Simulation summary

Calculations on the H-transfer step from adsorbed CH$_2$CCHC to the Ir(100) surface, CH$_2$CCHC* → CHCCHC* + H* with r²SCAN+rVV10//rev-vdW-DF2 (remark: the same calculation in rev-vdW-DF2 missed its lab check) yield an intrinsic activation energy of the surface step, from the adsorbed reactant of 0.05 eV.
With HISS, we obtain for a H interstitial ($\mathrm{H_{i}}$) in sphalerite ZnSe (net spin moment: 1 μB for charge 0, 0 μB for charge -1) (remark: one charge is never the lowest (negative U)) a configuration coordinate displacement ΔQ for the 0/-1 transition of 8.05 amu^½ Å and a maximum ionic displacement between the 0 and -1 charge states of 0.62 Å.
Calculations on the gas-phase dissociation S(NEt2)2 → S(NEt2) + NEt2 with r²SCAN-D4//ωB97X-D3(BJ) (remark: not checked against measurements) yield a bond strength (BDE, 0 K) of 1.67 eV.
With HSE06 on r²SCAN+rVV10 geometries, we obtain for Hf$_{0.5}$Zr$_{0.5}$O$_2$ (polar orthorhombic, No. 29) doped with Y and W on 6.25% and 3.12% of the cation sites respectively (0 GPa, one Zr$_{15}$Hf$_{14}$Y$_2$WO$_{64}$ quasirandom supercell, lowest of the unconstrained ferroelectric switching paths found, 32 formula units) (remark: not checked against measurements; the saddle is unconfirmed) a ferroelectric switching energy barrier of 31.0 meV per formula unit.
Calculations on Co substituting for Al ($\mathrm{Co_{Al}}$) in rhombohedral LaAlO$_3$ (M$_{tot}$ = 2 μ_B at q = 0, M$_{tot}$ = 3 μ_B at q = -1, metastable state at q = 0) with HISS (remark: a lower electronic state was found; such barriers missed their lab check, and real ones can be far lower) yield an electron capture barrier E$_b$ (classical, CCD, initial charge state q = 0) of 1.02 eV, an electron capture barrier from Marcus theory (initial charge state 0) of 1.08 eV and a Marcus hole-capture barrier, q = -1 of 0.21 eV.
Calculations on a Zn atom (bonded to 4 O; 2.59 Å from the defect) at interstitial H (charge +1; as a hydroxyl; nearest metals Ga at 2.5 Å, Zn at 2.6 Å, Zn at 2.7 Å, Ga at 2.8 Å and Zn at 3.0 Å) in amorphous Ga-Zn oxide (Ga:Zn = 1:2) with r2SCAN (remark: not checked against measurements; a learned potential made the glass; includes a lasting rearrangement of the glass; without the cell's charged background, about 0.2 eV higher per unit of positive charge; with the core hole its sign may differ) yield a Zn 1s BE shift (initial state only) vs. mean Zn BE of the defect-free film of 0.33 eV and an initial-state Zn 1s core-level binding energy shift relative to the same atom in the defect-free structure of 0.06 eV.
With LC-ωPBE-D3(BJ)/SMD//B3LYP-D4, we obtain for the aqueous cleavage of the Si-B bond of SiH2(OH)-BH3⁻ (a cluster model of boron-doped silicon) by water (helped by NH3) (explicit solvation by 3 extra waters, 1 molar etchant, direct channel, not via an adduct) (remark: this method missed its lab check) a free energy of the pre-reaction complex with respect to the isolated reactants at 25 °C of 24.8 kJ/mol, a free energy of transition state TS1 above the separated reactants, transfer of 2 H, 25 °C of 141.8 kJ/mol, a relative Gibbs energy of the intermediate (bond unbroken, 25 °C, separated reactants = 0) of 57.3 kJ/mol, a Gibbs energy of the second transition state relative to the separated reactants (Si-O forms, Si-B breaks and 2 H transfers, 25 °C) of 72.5 kJ/mol and a ΔG$_{PC}$ relative to isolated reactants (T = 25 °C) of -66.6 kJ/mol.
With HSE06 on r²SCAN geometries, we obtain for a Zn atom (bonded to 4 O; 3.10 Å from the defect) at an O vacancy holding one H (charge +1; as H on metal; the missing O was bonded to 1 In and 2 Ga; nearest metals Ga at 1.7 Å, In at 2.7 Å, Ga at 2.9 Å, Ga at 3.0 Å and Zn at 3.1 Å) in amorphous In-Ga-Zn-O (In:Ga:Zn = 1:2:1) (remark: such values missed their lab check; a learned potential made the glass) a zinc-67 quadrupolar coupling C_Q of -30.0 MHz.
Calculations on a near-interface O vacancy complexed with 2 H atoms at o-Hf$_{0.5}$Zr$_{0.5}$O$_2$(100)/a-SiO$_2$ (5.9 Å deep in the o-phase Hf$_{0.5}$Zr$_{0.5}$O$_2$, relative to interface 1) with HSE06 (remark: one site in one model) yield a total spin moment in charge state -3 of 1 μB and a largest atomic Hirshfeld spin population, on Zr, charge state -3 of 0.40 μB.
With HSE06, we obtain for Al substituting for Zr adjacent to Al substituting for Hf ($\mathrm{Al_{Zr}}$–$\mathrm{Al_{Hf}}$) in ordered Hf$_{0.5}$Zr$_{0.5}$O$_2$ (space group Pc) (polar orthorhombic phase, Hf and Zr in alternate (001) planes, charge -1, spin 1/2, about C1 symmetry, nucleus: O with 2 Zr at 2.00 to 2.10 Å and 1 Hf at 2.03 Å, 2.83 Å from the atom with the most spin) (remark: this charge is never the stable one; the sign means little, as η is near 1) a ¹⁷O quadrupolar coupling constant C$_Q$ of -1.12 MHz and a quadrupole asymmetry parameter of 0.95.
With HSE06, we obtain for Y substituting for Hf adjacent to La substituting for Hf ($\mathrm{Y_{Hf}}$–$\mathrm{La_{Hf}}$) in ferroelectric orthorhombic HfO$_2$ (energetically preferred configuration in each charge state) (remark: the pair may not be bound; not checked against measurements) a relaxation volume in charge state -2 with the Fermi level at the valence band maximum of 22.2 Å³, a relaxation volume at charge -2, Fermi level at the bottom of the conduction band of 19.4 Å³, a slope of defect formation energy vs. (001) biaxial tensile strain, charge state -2, Fermi level at VBM of -406 meV/% and a slope of defect formation energy vs. tensile strain, uniaxial stress along [100], charge -2, Fermi level at the valence band edge of -77 meV/%.
With binary-encounter-Bethe (BEB) theory on G0W0 levels//ωB97X-D3(BJ), we obtain for gaseous GeMe2(tBu) (name: (tert-butyl)dimethylgermanium) (remark: this method missed its lab check) a peak total electron-impact ionisation cross-section of 22.7 Å².